DFT results

silicon (111) surface with one Si–H bond per top-layer atom, reaction Si-H* + Si2Cl6 → Si-Si(SiCl3)Cl2* + HCl (ligand exchange on a hydrogen-ended surface; SiCl3 = trichlorosilyl), lateral cell size 1.15 nm² | HSE06-D3(BJ)//r²SCAN+rVV10 (remark: its k-points omit Γ, so the gap may be too wide) | vacuum-referenced LUMO level of the slab after the step and desorption of any gaseous product: -3.89 eV
β-Si3N4(0001) with NH2 at 6.0 × 10¹⁴ cm⁻² and NH at 6.0 × 10¹⁴ cm⁻², reaction N-SiH2(NEt2)* + N → N-SiH2(NEtCHMe)* + NH (hydrogen abstraction by a radical; following N-H* + SiH2(NEt2)2 → N-SiH2(NEt2)* + HNEt2; the grafted Si is bonded to one NH of the surface), lateral cell size 1.50 nm² | HSE06-D3(BJ)//r²SCAN+rVV10 | vacuum-referenced LUMO level of the slab after the step and desorption of any gaseous product: -0.91 eV
amorphous SiO2 with 1.4 × 10¹⁴ free OH groups/cm², etch step (*O)3Si(OH) + HF(g) → (*O)3SiF + H2O(g) (HF replacing OH), at the Si atom initially coordinated to four O atoms at 1.62, 1.63, 1.65 and 1.66 Å, breaking the 1.62 Å bond, 1.45 nm² supercell | HSE06-D3(BJ)//r²SCAN+rVV10 (remark: one patch of a glass that a learned potential made; one site of one small amorphous model; the surface is metastable, as it has a lower form) | E_LUMO − E_vac of the slab (after the step, any gaseous product desorbed): -2.09 eV
4H-SiC(0001) slab with the remaining surface sites capped by H atoms, reaction CH3* + H* → CH2* + H2(g) (elimination from an adsorbed fragment; the group's H leaves with the other site's H, and its C atom bonds to that site) at two neighbouring top atoms (Si-CH3 and Si-H), lateral cell size 0.98 nm² | r²SCAN+rVV10 (remark: its k-points omit Γ, so the gap may be too wide) | vacuum-referenced LUMO level of the slab after the step and desorption of any gaseous product: -2.90 eV